First-principles data

Cs₂SiCl₃F₃ in Fmm2 was studied in SevenNet-l3i5 (machine-learned potential) (remark: doubtful: the cell and its end members may not have kept one structure), where its energy of mixing from Cs2SiF6 and Cs2SiCl6 in the Fm-3m structure equals 6.612 meV/atom.
Cs2SiCl2F4 in I4/mmm was studied in DFT-PBEsol (remark: doubtful: the cell and its end members may not have kept one structure), where its energy of mixing from Cs2SiF6 and Cs2SiCl6 in the Fm-3m structure equals 9.773 meV/atom.